Task: estimate the r2SCAN+rVV10 result for the reaction HfI* + F* + HI(g) → HfI2* + HF(g) at a top Hf atom (originally bonded to 5 F and 1 O) on amorphous HfO2 surface with an F coverage of 6.7 nm⁻² (1.19 nm² supercell) (remark: not checked against measurements; a state may be metastable; one patch of a glass that a learned potential made; the surface is metastable, as it has a lower form).
Answer: reaction energy of the ligand's uptake 0.45 eV

Task: estimate the RPBE//r2SCAN+rVV10 result for the reaction Hf* + F* + Hacac(g) → Hf(acac)* + HF(g) at a top Hf atom (originally bonded to 6 F) on a-HfF4 (1.39 nm² supercell) (remark: not checked against measurements; one site of one small amorphous model).
Answer: reaction energy of the ligand's uptake -0.19 eV

Task: estimate the RPBE//r2SCAN+rVV10 result for the reaction Al(acnac)* + F* + Hacnac(g) → Al(acnac)2* + HF(g) (acnac = 4-iminopent-2-en-2-olate) at a top Al atom (originally bonded to 3 O and 3 F) on fluorinated α-Al2O3(0001) with 15.3×10¹⁴ F/cm² (1.37 nm² supercell) (remark: not checked against measurements; a state may be metastable; crowded by its periodic images).
Answer: reaction energy of the ligand's uptake 0.55 eV

Task: estimate the r2SCAN+rVV10 result for the reaction Ga* + CH3OH(g) → Ga(OCH3)* + H* (on O) at a top Ga atom (originally bonded to 3 O) on bare β-Ga2O3(010) (1.37 nm² cell) (remark: not checked against measurements; the surface is metastable, as it has a lower form).
Answer: reaction energy of the ligand's uptake -2.88 eV